Simulation summary

Compound	Symmetry	System	Functional	Remark	Result
amorphous In-Zn-O with In:Zn = 1:3	-	O atom (bonded to 2 In and 2 Zn; 3.91 Å from the defect) at an O vacancy with one H 3.9 Å away (charge -1; as H on metal; the missing O was bonded to 1 In and 3 Zn; the metals nearest to the vacant site are Zn at 1.5 Å, Zn at 1.7 Å, Zn at 1.8 Å, Zn at 2.6 Å and Zn at 2.9 Å)	LAK on r2SCAN geometries	such values missed their lab check; a learned potential made the glass; metals trap two of the electrons, and in HSE06 such forms are almost never as stable as charge +1; the sign means little, as η is near 1	C_Q(¹⁷O) -2.04 MHz
the reaction Ir(cod)(Cp)* → Ir(cyclo[CCH2CH2CHCHCH2CH2CH])(Cp)* + H* on Ir(211) precovered with 1.6 (Cp) per nm²	-	1.82 nm² cell, cod: 1,5-cyclooctadiene	harmonic transition-state theory on optB88-vdW//rev-vdW-DF2	the same calculation in rev-vdW-DF2 missed its lab check on clean surfaces' barriers; the barrier may be far too high, as the path may not begin at the reactant's lowest pose; any barrier to entering the layer is left out; may be too fast, as any rise to the separated fragments isn't counted	log10(s$_{r}$) at 300 °C, with s$_{r}$ the reactive sticking coefficient without blocking by the layer 0.0
clean Si(100)-p(2×2) asymmetric-dimer surface after addition of 13.5 F/nm²	-	one impact of a neutral 5 eV Cl atom, θ = 0°, aim point 0.1 Å from the topmost Si atom, impact parameters 1.30 Å to F at 0.8 Å above the top and 1.50 Å to F at 0.6 Å above the top, T = 0 K, at peak force on the projectile	r2SCAN+rVV10 on r2SCAN geometries	not checked against measurements; one trajectory, not a mean	potential energy V (zero for the slab at rest with the projectile far away) 1.35 eV
a-Al$_{2}$O$_{3}$ (7.2 F/nm²)	-	etch step HF(g) → F (on 1 Al) + H (on 1 O), with the surface's O-Al and O-Al parted (HF splitting its H-F bond, starting over Al and O), A$_{cell}$ = 1.11 nm²	HSE06-D3(BJ)//r2SCAN+rVV10	one patch of a glass that a learned potential made; the surface is metastable, as it has a lower form	theoretical thin-slab energy gap before the reaction step, taking surface states into account 5.53 eV; highest occupied level of the slab relative to the vacuum level before reaction -9.28 eV; E$_{LUMO}$ − E$_{vac}$ of the slab before reaction -3.74 eV; theoretical gap between the highest occupied and lowest unoccupied levels of the thin slab at the TS, including surface states 5.56 eV; theoretical E$_{g}$ of the thin slab with adsorbed products, surface states included 5.68 eV
a 4-atom Zn cluster on TiN(111), with a full layer of O in the places of the next N	-	unreacted with the surface	r2SCAN+rVV10	this method missed its lab check; a larger cell may hold a lower, longer shape; an idealized termination	heaped or upright minus flat-lying energy difference 0.76 eV
bare (111) face of Cu$_{2}$O	-	O atom (in CH3O3S; bonded to S, and to Cu of the surface) of reacted MeSO3H (split into CH3O3S (on Cu) and H (on O)), surface concentration Γ = 0.81 nm⁻²	r2SCAN on r2SCAN+rVV10 geometries	another termination may be more stable; the surface is metastable, as it has a lower form; includes a rearrangement of the slab; other products may be lower	ground-state q$_{Bader}$(O) -1.31 e; Bader charge of O with the core hole (hole charge included) -0.77 e; increase in the adsorbate's Bader electron population with the core hole (an overestimate of the charge transfer) 0.22
cubic diamond (C)	-	pair made of a hydrogen interstitial defect and substitutional aluminum, μ$_{tot}$(q = 0) = 0 μB, μ$_{tot}$(q = -1) = 1 μB	HISS	the pair isn't bound at some charges; this method missed its lab check	(0/1-) defect level above the top of the valence band 4.75 eV; (0/1-) defect level below the bottom of the conduction band 1.27 eV
gaseous W(CO)2(PH3)	-	name: dicarbonyl(phosphine)tungsten	G0W0@ωB97X-D3(BJ)//ωB97X-D3(BJ)	not checked against measurements	ionization energy of occupied level 1, counted from the highest, degenerate levels grouped 7.1 eV; ionization energy of occupied level 2, counted from the highest, degenerate levels grouped 7.2 eV; ionization energy of occupied level 3, counted from the highest, degenerate levels grouped 7.5 eV; ionization energy of occupied level 4, counted from the highest, degenerate levels grouped 11.7 eV; ionization energy of occupied level 5, counted from the highest, degenerate levels grouped 13.4 eV; ionization energy of occupied level 6, counted from the highest, degenerate levels grouped 13.6 eV
amorphous 2:1:1 indium-gallium-zinc oxide	-	Zn atom (bonded to 4 O; 3.11 Å from the defect) at an O vacancy with one H 2.6 Å away (charge -1; as H on metal; the missing O was bonded to 2 In and 2 Zn; the metals nearest to the vacant site are Zn at 1.6 Å, In at 1.9 Å, In at 2.1 Å, Zn at 2.5 Å and Zn at 3.5 Å)	r2SCAN	such values missed their lab check; a learned potential made the glass; metals trap two of the electrons, and in HSE06 such forms are almost never as stable as charge +1	⁶⁷Zn C_Q -18.1 MHz; quadrupole asymmetry parameter η 0.70
amorphous Ga-Zn-O with Ga:Zn = 5:1	-	O atom (bonded to 3 Ga; 3.50 Å from the defect) at interstitial H (charge +1; as a hydroxyl; nearest metals Ga at 2.5 Å, Ga at 2.6 Å, Ga at 3.1 Å, Ga at 3.4 Å and Ga at 3.5 Å)	LAK on r2SCAN geometries	such values missed their lab check; a learned potential made the glass	C_Q(¹⁷O) 4.67 MHz
NH$_{2}$/NH-terminated β-Si$_{3}$N$_{4}$(0001) (6.0 NH$_{2}$/nm², 6.0 NH/nm²)	-	etch step (*N)SiF3 + FNO(g) → *N(NO) + SiF4(g) (FNO breaking the last Si-N back bond; once the site has reacted with 2 HF), A$_{cell}$ = 1.50 nm²	transition-state theory on HSE06-D3(BJ)//r2SCAN+rVV10 with a ωB97M-V cluster correction	r2SCAN+rVV10 missed its lab check on barriers; a lower path may exist	log₁₀[r(1 Torr, 25 °C)/s⁻¹] for reaction from the gas phase (r per free site) -3.3; log₁₀[r(1 Torr, 250 °C)/s⁻¹] for reaction from the gas phase (r per free site) -1.6; log₁₀[r(1 Torr, 600 °C)/s⁻¹] for reaction from the gas phase (r per free site) -0.6; log10 of the rate constant in s⁻¹ for reaction from the adsorbed state at 25 °C 2.8; log10 of the rate constant in s⁻¹ for reaction from the adsorbed state at 250 °C 6.5; log10 of the rate constant in s⁻¹ for reaction from the adsorbed state at 600 °C 8.5
GaAs	-	pair made of an arsenic-on-gallium antisite defect and an arsenic-on-gallium antisite defect, charge +2, atom: As with 4 As at 2.47 to 2.51 Å, part of the defect	r2SCAN ΔSCF	such values missed their lab check; one k-point can split like atoms by about 0.3 eV; less sure, as charge may have moved towards the hole	As 3d core-electron binding energy shift (ΔCEBE) relative to the pristine lattice 1.62 eV; final-state term of the As 3d CLS (referenced to the defect-free bulk) -0.27 eV
IrSi	Pnma	dissolved Nb, rich limits set by the pure elements or spontaneous vacancies, ignoring other compounds	r2SCAN	not checked against measurements	equilibrium activation energy for diffusion by the interstitial mechanism, relative to its most stable site (Ir-rich limit) 3.88 eV; equilibrium activation energy for diffusion by the interstitial mechanism, relative to its most stable site (Si-rich limit) 4.43 eV
H_i near Al$_{2}$O$_{3}$/In-terminated InAs(001)	-	4.5 Å into the amorphous Al2O3 from interface 2, the lower cation-terminated (001) face of InAs against Al2O3, bonded to 1 O at charge +1, bonded to 2 Al at charge -1	r2SCAN	one site in one model; shallow levels aren't counted; includes a wider rearrangement of the stack	stable charge state q for E$_{F}$ anywhere in the InAs band gap 1 e
WSSe bilayer on the AbA BcB-to-AbA CaC sliding path, upper layer S-W-Se and lower layer Se-W-S (bottom to top)	-	compressed along the stacking direction at 4 GPa, stacking written bottom first, anions in caps	optB86b-vdW	not checked against measurements; sensitive to the choice of valence shells	shear domain wall energy γ$_{DW}$ from the Frenkel-Kontorova model 1.525 eV/nm; energy per unit length of a tensile strain soliton (FK model) 2.400 eV/nm; width of a tensile domain wall in the Frenkel–Kontorova model 4.16 nm
aluminum acetylacetonate species Al(acac)(CH$_{3}$)$_{2}$ on Mo(111)	-	acac: acetylacetonate	detailed balance with unit sticking on optB88-vdW//rev-vdW-DF2	the same calculation in rev-vdW-DF2 missed its lab check on binding energies	desorption rate constant at 200 °C, log10(k/s⁻¹) -14.5; desorption rate constant at 300 °C, log10(k/s⁻¹) -8.4; desorption rate constant at 400 °C, log10(k/s⁻¹) -4.1
HfN	Fm-3m	Ge migration by the vacancy mechanism, on Hf's site, paired with a vacancy of Hf	PBEsol on r2SCAN geometries	not checked against measurements; activation energies built on it missed their lab check	migration energy for three-dimensional diffusion 3.42 eV; peak energy of the highest impurity–vacancy exchange step, measured from the most strongly bound impurity–vacancy pair 1.14 eV
α-cristobalite SiO$_{2}$(101) surface with 4.9 single silanol groups per nm²	-	band of the O-H stretch of hydrogen-bonded OH bonded to Hf (mixed with the O-H stretch of weakly hydrogen-bonded OH bonded to Si; one mode per cell) at the reacting site after the step O-HfBr3* + H2O → O-HfBr2(OH)* + HBr (earlier: HfBr4 binds at O-H and loses Br as HBr), 1.6 nm² per periodic cell	rev-vdW-DF2	not checked against measurements; the product may have lower forms	out-of-plane IR intensity per cell 12 km/mol
a free-standing (001) film of 6 cation layers cut from polar orthorhombic (Pca21) Hf0.5Zr0.5O2	-	polar axis c, Hf and Zr in alternate planes, 1×2 cell, with 2 × (OH⁻ added on the positive face and H⁺ added on the negative face), doped with 1 Ca for Hf and 1 O vacancy per 53 Å² cell, dopants in the outermost cation layer at the polarization's negative face	r2SCAN+rVV10	this method missed its lab check; includes a rearrangement of a face with the dopants in the middle	Ca segregation energy relative to the film center, negative when favorable -1.118 eV per Ca
monoclinic Ga$_{2}$O$_{3}$	-	pair made of a zirconium-on-gallium substitution and a calcium-on-gallium substitution, charge +1, spin 1/2, on the Ga site with 6 O at a mean 2.00 Å and the Ga site with 6 O at a mean 2.00 Å, about C1 symmetry, nucleus: Ca with 6 O at 2.15 to 2.31 Å, part of the defect, 2.29 Å from the atom with the most spin	HSE06	-	⁴³Ca quadrupolar coupling constant C$_{Q}$ -3.54 MHz; η 0.74; spin-up minus spin-down electron count in the atom's Voronoi cell -0.001 electrons; s contribution to the site's PAW-sphere spin magnetisation -0.001 electrons; d-projected spin magnetization within the atom's PAW sphere -0.001 electrons
CuAu-I ordered InGaAs2	P-4m2	Si on Ga's site next to Zn on Ga's site, In and Ga in alternate (001) planes (the real alloy is mostly random), charge 0, Cs symmetry, atom: the defect's Si, with 4 As as neighbours	r2SCAN	-	ω$_{E}$ (stiffest axis, all other atoms clamped) 338 cm⁻¹; Einstein wavenumber along the intermediate principal axis (all other atoms fixed) 320 cm⁻¹; Einstein-oscillator wavenumber ν̃_E for one atom vibrating along its axis of smallest force constant in an otherwise rigid lattice 318 cm⁻¹
RhAl	#221	tantalum-on-rhodium substitution	PBEsol on r2SCAN geometries	not checked against measurements	Ta impurity formation energy, referenced to bulk Ta and bulk Rh 3.39 eV
fluorinated monoclinic HfO2(-111), with 18.3 F per nm²	-	N atom (bonded to 2 N, and to Hf of the surface) of intact adsorbed benzotriazole, coverage 0.76 per nm²	PBEsol ΔSCF on r2SCAN+rVV10 geometries	its lab check passed, but had no case like this; the surface is metastable, as it has a lower form; a bond of the surface opens	BE(N 1s) relative to E$_{vac}$ of the surface prior to adsorption (single-line experimental calibration) 407.98 eV
the reaction CH3C(CH)(CH3)NH2* + O* → CH3C(C)(CH3)NH2* + OH* on W(110)	-	-	harmonic transition-state theory on RPBE//rev-vdW-DF2	-	log10 of the forward rate coefficient in s⁻¹ per surface site at 200 °C, for unit coverages of the reactants -0.4; log10 of the forward rate coefficient in s⁻¹ per surface site at 300 °C, for unit coverages of the reactants 2.0; log10 of the forward rate coefficient in s⁻¹ per surface site at 400 °C, for unit coverages of the reactants 3.7; 300 °C reverse rate constant per site at unit coverages, log10(k/s⁻¹) 6.6